{"compound": "CrRh4Zn3", "space_group": "P4/mmm", "method": "r2SCAN", "formation energy [eV/atom]": -0.40}
{"compound": "C10H13ClO2", "space_group": "No. 4", "method": "r2SCAN+rVV10", "formation energy [eV/atom]": -0.21}
{"compound": "Hf6IrSn2", "space_group": "P-62m", "method": "r2SCAN", "formation energy [eV/atom]": -0.54}
{"compound": "CsLaGe2O6", "space_group": "No. 15", "method": "r2SCAN", "formation energy [eV/atom]": -2.36}
{"compound": "TaNb6", "space_group": "No. 139", "method": "r2SCAN", "formation energy [eV/atom]": 0.00}
{"compound": "NbPd2Zn", "space_group": "P4/mmm", "method": "r2SCAN", "formation energy [eV/atom]": -0.46}
{"compound": "CsCl4", "space_group": "No. 14", "method": "r2SCAN+rVV10", "formation energy [eV/atom]": -1.11}
{"compound": "alpha-KGdW2O8", "method": "r2SCAN", "formation energy [eV/atom]": -2.75}
{"compound": "PdIrTe6", "space_group": "No. 148", "method": "r2SCAN+rVV10", "formation energy [eV/atom]": -0.19}
{"compound": "V5Ru6Ge", "space_group": "No. 10", "method": "r2SCAN", "formation energy [eV/atom]": -0.36}
{"compound": "Mg2Pt2In", "space_group": "No. 71", "method": "r2SCAN", "formation energy [eV/atom]": -0.73}
{"compound": "C8H14N4O6P2", "space_group": "P-1", "method": "r2SCAN+rVV10", "formation energy [eV/atom]": -0.61}
{"compound": "Tl3Mn2VF9", "space_group": "No. 164", "method": "r2SCAN+U", "formation energy [eV/atom]": -2.59}
{"compound": "ordered Rb0.6Li0.4F", "space_group": "No. 139", "method": "r2SCAN", "formation energy [eV/atom]": -2.98}
{"compound": "Ca2PdZn3", "space_group": "R-3m", "method": "r2SCAN", "formation energy [eV/atom]": -0.44}
{"compound": "Ca3CrN4", "space_group": "No. 31", "method": "r2SCAN", "formation energy [eV/atom]": -1.07}
{"compound": "PbTcCl6", "space_group": "No. 12", "method": "r2SCAN+rVV10", "formation energy [eV/atom]": -1.15}
{"compound": "Mn3Ni12Ga", "space_group": "No. 123", "method": "r2SCAN", "formation energy [eV/atom]": -0.22}
{"compound": "ScTa5Ru6", "space_group": "Cmmm", "method": "r2SCAN", "formation energy [eV/atom]": -0.45}
{"compound": "SrMg2Si", "space_group": "P4/nmm", "method": "r2SCAN", "formation energy [eV/atom]": -0.29}
{"compound": "ZnHfN2", "space_group": "No. 166", "method": "r2SCAN", "formation energy [eV/atom]": -1.07}
{"compound": "YZnPS", "space_group": "No. 166", "method": "r2SCAN+rVV10", "formation energy [eV/atom]": -1.36}
{"compound": "Tl3AgMg2F9", "space_group": "No. 12", "method": "r2SCAN", "formation energy [eV/atom]": -2.56}
{"compound": "K(H2)(SH)", "space_group": "No. 26", "method": "r2SCAN+rVV10", "formation energy [eV/atom]": -0.51}
{"compound": "Ba2PdZn4Si3", "space_group": "P-4m2", "method": "r2SCAN", "formation energy [eV/atom]": -0.38}
{"compound": "Sc2Pt4SnSi", "space_group": "Amm2", "method": "r2SCAN", "formation energy [eV/atom]": -1.03}
{"compound": "TlHfPS5", "space_group": "P-1", "method": "r2SCAN+rVV10", "formation energy [eV/atom]": -0.94}
{"compound": "YAg8Al4", "space_group": "I4/mmm", "method": "r2SCAN", "formation energy [eV/atom]": -0.21}
{"compound": "Ba2ZnBi3", "space_group": "No. 25", "method": "r2SCAN+rVV10", "formation energy [eV/atom]": -0.70}
{"compound": "SrPdSi", "space_group": "No. 198", "method": "r2SCAN", "formation energy [eV/atom]": -0.81}
{"compound": "K2PO3F", "space_group": "No. 62", "method": "r2SCAN", "formation energy [eV/atom]": -2.61}
{"compound": "Cs2CaCl4", "space_group": "No. 139", "method": "r2SCAN+rVV10", "formation energy [eV/atom]": -2.58}